With ωB97M-V/C-PCM//B3LYP-D4, we obtain for the H3PO4-aided aqueous reaction of water with the SiO2 model cluster Si(OH)3-OSi(OH)3 that breaks the Si–O bond (3 further explicit waters, etchant at 1 mol/L, associative path) (remark: this method missed its lab check; in ωB97M-V/SMD it lies below a neighboring minimum, so is no barrier from that side) a Gibbs energy of the second transition state relative to the separated reactants (H transfer, 25 °C) of 86.6 kJ/mol.
With ωB97M-V/SMD//B3LYP-D4, we obtain for the aqueous cleavage of the Si-O bond of Si(OSiH3)(OH)2-OSiH3 (a cluster model of SiO2) by HF with HCl (3 further explicit waters, etchant at 1 mol/L, its parts already together, associative path) (remark: this method missed its lab check; in ωB97M-V/SMD it lies below a neighboring minimum, so is no barrier from that side) a Gibbs energy of the second transition state relative to the separated reactants (H transfer, 25 °C) of 38.6 kJ/mol and a Gibbs energy of the third transition state relative to the separated reactants (H transfer, 25 °C) of 36.8 kJ/mol.
With PBE0-D3(BJ)/SMD//B3LYP-D4, we obtain for Si–Ge bond cleavage in SiH3-GeH3 (a cluster model of SiGe) by F⁻ in aqueous solution (3 further explicit waters, etchant at 1 mol/L, associative path) (remark: this method missed its lab check; no saddle was found, so a constrained structure stands in for it; in ωB97M-V/SMD it lies below a neighboring minimum, so is no barrier from that side) a Gibbs energy of the second transition state relative to the separated reactants (Si-Ge breaks, 25 °C) of 67.1 kJ/mol.
With LC-ωPBE-D3(BJ)/SMD//B3LYP-D4, we obtain for the reaction of HF(aq) with the low-k SiOCH model cluster Si(CH3)2(OH)-OSiH3 that cleaves the Si–O bond (3 further explicit waters, etchant at 1 mol/L, associative path) (remark: this method missed its lab check; in ωB97M-V/SMD it lies below a neighboring minimum, so is no barrier from that side) a Gibbs energy of the second transition state relative to the separated reactants (H transfer, 25 °C) of 72.7 kJ/mol and a Gibbs energy of the third transition state relative to the separated reactants (Si-O breaks and H transfer, 25 °C) of 73.4 kJ/mol.
Calculations on the wet-etch step in which aqueous F⁻ breaks the Ge-H bond of the germanium model cluster GeH(GeH3)(OH)-H (3 further explicit waters, etchant at 1 mol/L, associative path) with r²SCAN-D4/SMD//B3LYP-D4 (remark: this method missed its lab check; no saddle was found, so a constrained structure stands in for it) yield a Gibbs energy of the second transition state relative to the separated reactants (Ge-H breaks, 25 °C) of 135.6 kJ/mol.
With ωB97M-V/SMD//B3LYP-D4, we obtain for the aqueous cleavage of the Si-O bond of SiH(OSiH3)2-OSiH3 (a cluster model of hydrogen silsesquioxane) by HF with H3O⁺ (3 further explicit waters, etchant at 1 mol/L, its parts already together, associative path) (remark: this method missed its lab check; in ωB97M-V/SMD it lies below a neighboring minimum, so is no barrier from that side) a Gibbs energy of the second transition state relative to the separated reactants (Si-O breaks, 25 °C) of 49.0 kJ/mol.
With r²SCAN-D4/SMD//B3LYP-D4, we obtain for the aqueous cleavage of the Si-H bond of SiH(SiH3)2-H (a cluster model of silicon) by water (helped by HF) (3 further explicit waters, etchant at 1 mol/L, associative path) (remark: this method missed its lab check; in ωB97M-V/SMD it lies below a neighboring minimum, so is no barrier from that side) a Gibbs energy of the second transition state relative to the separated reactants (Si-H breaks and H transfer, 25 °C) of 109.5 kJ/mol.
With r²SCAN-D4/SMD//B3LYP-D4, we obtain for Si–O bond scission by HF(aq) in the Si(OH)3-OB(OH)2 cluster model of borosilicate glass (3 further explicit waters, etchant at 1 mol/L, associative path) (remark: this method missed its lab check; in ωB97M-V/SMD it lies below a neighboring minimum, so is no barrier from that side) a Gibbs energy of the second transition state relative to the separated reactants (H transfer, 25 °C) of 19.1 kJ/mol and a Gibbs energy of the third transition state relative to the separated reactants (Si-O breaks, 25 °C) of 28.2 kJ/mol.
Calculations on the aqueous cleavage of the Si-N bond of Si(NH2)2-NH in the ring Si(NH2)2NH(SiH2NH)2 (a cluster model of silicon nitride) by HF (3 further explicit waters, etchant at 1 mol/L, associative path) with ωB97M-V/C-PCM//B3LYP-D4 (remark: this method missed its lab check; in ωB97M-V/SMD it lies below a neighboring minimum, so is no barrier from that side) yield a Gibbs energy of the second transition state relative to the separated reactants (H transfer, 25 °C) of 17.9 kJ/mol and a Gibbs energy of the fourth transition state relative to the separated reactants (Si-N breaks, 25 °C) of -2.6 kJ/mol.
With ωB97M-V/C-PCM//B3LYP-D4, we obtain for HO2⁻-mediated Si–H bond oxidation of the Si model cluster Si(SiH3)2F–H in water (3 further explicit waters, etchant at 1 mol/L, multistep oxidation) (remark: this method missed its lab check; probably too high, as this functional overestimates saddles with a long O-O bond) a Gibbs energy of the second transition state relative to the separated reactants (H-O forms, Si-H breaks, O-O breaks and H transfer, 25 °C) of 35.7 kJ/mol.
With PBE0-D3(BJ)/SMD//B3LYP-D4, we obtain for the bond-cleaving attack of HF, accompanied by HCl, on the Si–N bond of the Si3N4 cluster model Si(NH2)2(OH)-NHSiH3 in water (3 further explicit waters, etchant at 1 mol/L, its parts already together, associative path) (remark: this method missed its lab check; the vibrations don't confirm a saddle) a Gibbs energy of the second transition state relative to the separated reactants (Si-O forms, 25 °C) of -74.5 kJ/mol.
With ωB97M-V/C-PCM//B3LYP-D4, we obtain for the aqueous cleavage of the Hf-N bond of Hf(OH)3-NHHf(OH)3 (a cluster model of the oxidised surface of a nitride of Hf) by H2O2 (keeping its O-O bond) (3 further explicit waters, etchant at 1 mol/L, a path on which the metal first binds the new group) (remark: this method missed its lab check; in ωB97M-V/SMD it lies below a neighboring minimum, so is no barrier from that side; includes the metal's uptake of water; the metal may hold too few waters; forms with a further bridge, which can be much lower, were left out) a Gibbs energy of the second transition state relative to the separated reactants (Hf-O forms and H transfer, 25 °C) of -196.2 kJ/mol.
With ωB97M-V/SMD//B3LYP-D4, we obtain for the reaction in water in which the HO2⁻ anion oxidizes the Si–H bond of SiH2F-H (3 further explicit waters, etchant at 1 mol/L, multistep oxidation) (remark: this method missed its lab check; probably too high, as this functional overestimates saddles with a long O-O bond) a Gibbs energy of the second transition state relative to the separated reactants (H-O forms, Si-H breaks, O-O breaks and H transfer, 25 °C) of 37.2 kJ/mol.
Calculations on Ge–Si oxidation by HO2⁻(aq) in SiGe modeled as the GeH(GeH3)2-SiH3 cluster (3 further explicit waters, etchant at 1 mol/L, multistep oxidation) with PBE0-D3(BJ)/SMD//B3LYP-D4 (remark: this method missed its lab check; the vibrations don't confirm a saddle) yield a Gibbs energy of the second transition state relative to the separated reactants (Ge-Si breaks, 25 °C) of 44.2 kJ/mol.
Calculations on aqueous acid attack by H3O⁺ on cluster-modeled AlAs (AlCl2(H2O)-AsH2) with hydrolytic Al-As bond rupture (3 further explicit waters, etchant at 1 mol/L, hydrolysis) with r²SCAN-D4/SMD//B3LYP-D4 (remark: this method missed its lab check; in ωB97M-V/SMD it lies below a neighboring minimum, so is no barrier from that side; includes the metal's uptake of water; the metal may hold too few waters) yield a Gibbs energy of the second transition state relative to the separated reactants (Al-As breaks, 25 °C) of -60.2 kJ/mol.
Calculations on aqueous Ge-Si scission with HF2⁻ as the etching species (Ge(SiH3)(OH)2-SiH3 cluster for SiGe) (1 further explicit water, etchant at 1 mol/L, associative path) with ωB97M-V/C-PCM//B3LYP-D4 (remark: this method missed its lab check; no saddle was found, so a constrained structure stands in for it; with so few waters the separated reactants lie too high, so the etchant seems too reactive) yield a Gibbs energy of the second transition state relative to the separated reactants (Ge-Si breaks, 25 °C) of 124.7 kJ/mol.